Within PBE+D3(BJ), an atomically thin sheet of monoclinic Ga$_{3}$Te$_{2}$Se in C2/m (N = 2 layers) is found to have an average nearest-neighbor distance of 2.526 Å, a z$_{max}$ − z$_{min}$ of the atomic positions of 12.83 Å and an average spacing between adjacent layers of 7.324 Å.
An atomically thin sheet of monoclinic SnZrSe$_{4}$ in P2/m (N = 2 layers) was studied in PBE+D3(BJ), where its average nearest-neighbor distance equals 2.693 Å, its z$_{max}$ − z$_{min}$ of the atomic positions equals 9.311 Å and its average spacing between adjacent layers equals 6.099 Å.
The (110) surface of tetragonal SnIn in P4/mmm (9.4 Å thick film) was studied in PBE, where its average nearest-neighbor distance equals 3.166 Å, its slab thickness d between the centres of the outermost atoms equals 6.923 Å and its shortest interatomic contact equals 3.114 Å.
An atomically thin sheet of rhombohedral Sb$_{2}$Te$_{3}$ in R$\bar{3}$m (N = 2 layers) was studied in PBE+D3(BJ), where its average nearest-neighbor distance equals 3.027 Å, its z$_{max}$ − z$_{min}$ of the atomic positions equals 17.42 Å and its average spacing between adjacent layers equals 10.03 Å.
Within PBE+D3(BJ), an atomically thin sheet of rhombohedral CdI$_{2}$ in R$\bar{3}$m (N = 3 layers) is found to have an average nearest-neighbor distance of 3.002 Å, a z$_{max}$ − z$_{min}$ of the atomic positions of 17.21 Å and an average spacing between adjacent layers of 6.864 Å.
Within r2SCAN, the (11$\bar{2}$0) surface of rhombohedral TaSiC$_{2}$ in R3m (9.6 Å thick film) is found to have an average nearest-neighbor distance of 1.905 Å, a slab thickness d between the centres of the outermost atoms of 8.173 Å and a shortest interatomic contact of 1.797 Å.
The (010) surface of orthorhombic NiCoB in Ima2 (4.9 Å thick film) was studied in PBEsol, where its average nearest-neighbor distance equals 1.972 Å, its slab thickness d between the centres of the outermost atoms equals 3.937 Å and its shortest interatomic contact equals 1.951 Å.
Within PBEsol, the (010) surface of monoclinic LiNaS$_{2}$ in C2/m (11.4 Å thick film) is found to have an average nearest-neighbor distance of 2.386 Å, a slab thickness d between the centres of the outermost atoms of 9.313 Å and a shortest interatomic contact of 2.120 Å.
Within PBE, the (11-20) surface of PbSnTe2 in R-3m (9.2 Å film) is found to have an average nearest-neighbor distance of 3.014 Å, a slab thickness d between the centres of the outermost atoms of 7.107 Å and a shortest interatomic contact of 2.989 Å.
Within PBEsol, the (10$\bar{1}$0) surface of trigonal InTi$_{2}$N$_{3}$ in P$\bar{3}$m1 (5.3 Å thick film) is found to have an average nearest-neighbor distance of 1.878 Å, a slab thickness d between the centres of the outermost atoms of 5.415 Å and a shortest interatomic contact of 1.791 Å.
The (100) surface of monoclinic NbAs$_{2}$ in C2/m (8.2 Å thick film) was studied in PBE, where its average nearest-neighbor distance equals 2.644 Å, its slab thickness d between the centres of the outermost atoms equals 6.479 Å and its shortest interatomic contact equals 2.592 Å.
Within PBEsol, the (100) surface of tetragonal CoFeMn in I4mm (7.0 Å thick film) is found to have an average nearest-neighbor distance of 2.382 Å, a slab thickness d between the centres of the outermost atoms of 5.775 Å and a shortest interatomic contact of 2.336 Å.